DFT results

Within r2SCAN+rVV10, a sheet of monoclinic WMo2S3Se3 (No. 8) (1-layer) is found to have a calculated E_gap of 1.81 eV.